PBEsol+DMFT run on Sc2VZn (P4/mmm) (remark: not the ground state) finished: calculated band gap = 0.00 eV